Simulation summary

tetragonal Ge1 O8 Zr3 in No. 121 was studied in DFT-r2SCAN, where its formation energy from the elements equals -3.3 eV per atom.